DFT results

Compound & Symmetry & System & Functional & Remark & Result \\
\hline
MnPd2 & Pnma & (210) surface & RPBE & on (210), next to Mn and Pd & RPBE energy barrier for O$_2$ dissociation from the molecularly adsorbed state 0.025 eV; final-state energy E$_{FS}$ for O$_2$ dissociation (adjacent fragments, RPBE) -3.61 eV \\
Pd$_6$Au$_2$Al (3 0 1) & #136 & - & RPBE & on (301), next to Al and Pd & RPBE energy barrier for O$_2$ dissociation from the molecularly adsorbed state 0.13 eV; O$_2$ dissociation TS energy (RPBE) -0.51 eV \\